{"compound": "amorphous InGaZnO4 of low density (4.75 g/cm³)", "system": "In atom (bonded to 5 O; 3.78 Å from the defect) at an O vacancy holding one H (charge +1; as H on metal; the missing O was bonded to 2 In and 1 Ga; nearest metals Ga at 1.8 Å, In at 2.3 Å, In at 2.4 Å, Ga at 3.3 Å and Zn at 3.4 Å)", "method": "r²SCAN", "remark": "such values missed their lab check, which had only other elements; a learned potential made the glass", "C_Q (e²qQ/h) of ¹¹⁵In [MHz]": 291, "quadrupolar asymmetry parameter ηQ": 0.51}